DFT results

PBEsol run on TiV2CN2 (P-3m1, no. 164), in the TiNb2CN2 lattice finished: bulk resistivity × MFP, c direction = 8.011 10⁻¹⁶ Ω m²
r²SCAN run on BaZnGa2Al intermetallic (I-4m2, no. 119) finished: bulk resistivity × MFP, c direction = 21.58 10⁻¹⁶ Ω m²
PBEsol run on calcium ruthenium boride CaRu3B2 (P6/mmm, no. 191), in the CaCo3B2 lattice finished: bulk resistivity × MFP, c direction = 4.085 10⁻¹⁶ Ω m²
PBEsol run on scandium carbide Sc3C2 (P-3m1, no. 164) finished: bulk resistivity × MFP, c direction = 242.4 10⁻¹⁶ Ω m²
PBEsol run on LaSiAl3 (I4mm), on the lattice of LaGaAl3 finished: bulk resistivity × MFP, c direction = 11.70 10⁻¹⁶ Ω m²
r²SCAN run on strontium copper germanide SrCu2Ge2 (I4/mmm, no. 139) finished: bulk resistivity × MFP, c direction = 10.29 10⁻¹⁶ Ω m²
r²SCAN run on Au5Cd intermetallic (P-62m, no. 189) finished: bulk resistivity × MFP, c direction = 9.235 10⁻¹⁶ Ω m²
r²SCAN run on calcium platinum germanide CaPt2Ge2 (I4/mmm, no. 139) finished: bulk resistivity × MFP, c direction = 13.47 10⁻¹⁶ Ω m²